First-principles data

Calculations on H2O adsorbed on a full inhibitor layer of pivalic acid (bound by tBuCOOH + NH2* → C5H9O2* + NH3; 3.4 per nm²) on amorphous Si3N4 with 4.3 NH2 and 4.3 NH per nm² (1.16 nm² cell) with r2SCAN+rVV10 (remark: this method missed its lab check on layers' densities and losses; one patch of a glass that a learned potential made; the slab has a lower form) yield an adsorption energy for molecular (undissociated) adsorption, negative if favourable of -0.46 eV.
With r²SCAN, we obtain for an O atom (bonded to 3 Ga; 2.39 Å from the defect) at an O vacancy holding one H (charge +1; as H on metal; the missing O was bonded to 4 Ga; nearest metals Ga at 1.8 Å, Ga at 2.1 Å, Ga at 2.2 Å, Ga at 2.3 Å and Ga at 3.4 Å) in Ga2O3 in the amorphous state (remark: such values missed their lab check; a learned potential made the glass) an electric quadrupole coupling constant C_Q of the O-17 nucleus of 5.33 MHz and an EFG asymmetry parameter η of 0.68.
Calculations on MoO2I2 adsorbed on Mo(111) with detailed balance with unit sticking on RPBE//rev-vdW-DF2 (remark: the same calculation in rev-vdW-DF2 missed its lab check on binding energies; a bond is so stretched that an adsorbate may be little more than its pieces; some starts fell apart, so it may be short-lived) yield a desorption rate constant at 200 °C, log10(k/s⁻¹) of -36.9, a desorption rate constant at 300 °C, log10(k/s⁻¹) of -27.3 and a desorption rate constant at 400 °C, log10(k/s⁻¹) of -20.6.
With r2SCAN+rVV10, we obtain for a surface Al atom (bonded to 3 O, and to Cl of the adsorbate; 0.6 Å above the adsorbate-free surface's top heavy atom; one of 2 alike) beside reacted SiH2Cl2 (split into SiH2 (on O) and 2 × Cl (on Al)) on Al2O3(0001) (α phase, clean surface) (adsorbed at a surface density of 0.73 × 10¹⁴ per cm²) (remark: other products may be lower) a shortest Al–O bond length of 1.73 Å, a longest Al–O bond of 1.91 Å and a r(Al_surf–Cl_ads) of 2.13 Å.
With rev-vdW-DF2, we obtain for the reaction CH2CH* → C2H2* + H* on Rh(111) (remark: this method missed its lab check) a transition-state energy relative to the adsorbed reactant of 0.22 eV.
Calculations on a Ni atom occupying a Zn lattice site (Ni(Zn)) in wurtzite zinc(II) oxide (charge +1, spin 3/2, about C3v symmetry, nucleus: Zn with 4 O at 1.95 to 2.03 Å, 3.25 Å from the atom with the most spin, mean of 6 alike) with HSE (remark: the isotropic part lacks core polarization) yield an isotropic hyperfine coupling constant of ⁶⁷Zn of -0.88 MHz and a Zn-67 anisotropic HFCC A_dip (A∥ = A_iso + 2A_dip) of 0.24 MHz.
With ωB97M-V//ωB97X-D3(BJ), we obtain for the gas-phase dissociative ionization e⁻ + FeCp(SiH3)(CO)2 → Fe(SiH3)(CO)2 + Cp⁺ + 2 e⁻ (remark: not checked against measurements; the double hybrid and the other functionals disagree; a ground state's spin is unsure) a 0 K thermochemical threshold energy of 12.50 eV.
Calculations on a free-standing (001) film of 6 cation layers cut from tetragonal (P42/nmc) Hf0.5Zr0.5O2 (indexed on a 3.6 × 3.6 × 5.2 Å cell, Hf and Zr in alternate planes, with 2 NH3 taken up on each face per 26 Å² cell) with LDA on r2SCAN+rVV10 geometries (remark: not checked against measurements; it may have no barrier to the lower form; sensitive to the arrangement of H; only metastable) yield an absolute vacuum-level difference between the two surfaces of 0.00 eV.
With CCSD(T)//ωB97X-D3(BJ), we obtain for gaseous NbH (name: niobium monohydride) (remark: not checked against measurements) a vertical ionization potential of 7.05 eV, an adiabatic ionisation potential (AIP) of 7.05 eV and a vertical EA of 0.82 eV.
Calculations on titanium mononitride in #225 ((110)[1-10] shear superimposed on a constant hydrostatic tensile stress of 2 GPa, other stress components relaxed, stress and strain relative to the hydrostatic state) with RPBE (remark: not checked against measurements; in r2SCAN an instability sets in before the peak) yield a theoretical shear strength at the first true-stress peak of 24.1 GPa and an engineering shear strain at peak shear stress of 19 %.
With r2SCAN+rVV10, we obtain for Se substitutional at the Sn site of freestanding single-layer 1T-SnSe2 (remark: the carrier is lower when delocalised; one charge is never the lowest in HSE06 (negative U); such values missed their lab check) a (+1/0) CTL above the VBM of -0.79 eV, a (+1/0) CTL below the CBM of 1.89 eV and a CTL (+1/0) w.r.t. vacuum of -7.13 eV.
With LAK on r2SCAN geometries, we obtain for a Ga atom (bonded to 5 O; 2.93 Å from the defect) at an O vacancy holding two H (charge 0; as two H on metals; the missing O was bonded to 2 In, 1 Ga and 1 Zn; nearest metals In at 1.8 Å, Ga at 2.1 Å, Zn at 2.4 Å, In at 2.4 Å and In at 3.4 Å) in amorphous mixed oxide of indium, gallium and zinc in the atomic proportions 2:3:1 (remark: such values missed their lab check; a learned potential made the glass) a ⁷¹Ga quadrupole coupling C_Q (eQV_zz/h) of 12.6 MHz.
Calculations on a P atom occupying a Si lattice site (P(Si)) in β-molybdenum disilicide in #180 with HSE (remark: a further charge may be stable; this method missed its lab check) yield a highest stable charge state of 1 e and a lowest thermodynamically stable charge state of 0.00 e.
With rev-vdW-DF2, we obtain for BHF2 adsorbed on Ir(211) (remark: some starts fell apart, so it may be short-lived) a longest F–B bond in the adsorbed species of 1.33 Å and a B-H bond length of the adsorbed species of 1.20 Å.
With RPBE + dilute-defect thermodynamics with r2SCAN vibrations, we obtain for Ni vacancy in NiSi in Pnma (remark: the same calculation in r2SCAN missed its lab check on diffusion in compounds) a base-10 logarithm of the equilibrium number of defects per lattice site at 400 °C in the stoichiometric compound of -8.3, a log10 ceq (per lattice site) at 400 °C, Ni-rich by 0.2 at.% of -12.9 and a log10 ceq (per lattice site) at 400 °C, Si-rich by 0.2 at.% of -3.0.
Calculations on the solution-phase reaction HBr + Al(OH)2(OAl(OH)2(H2O))(H2O) → AlBr(OH)2(H2O) + Al(OH)3(H2O) (H2O solvent) (undissociated species, c = 1 mol/L, pure H2O as implicit solvent only) with LC-ωPBE-D3(BJ)/SMD//B3LYP-D4 (remark: checked against only a few measurements) yield a free energy of reaction ΔGr (T = 25 °C) of 1.2 kJ mol⁻¹.